K3SrCe2S6 (C2/m, no. 12) | r2SCAN+rVV10 | dNN(Ce–S): 2.80 Å | dNN(Sr–S): 2.97 Å | dNN(K–S): 3.12 Å
FrPd2S3 (R-3m) | r2SCAN+rVV10 | dNN(Pd–S): 2.34 Å | dNN(Fr–Pd): 3.60 Å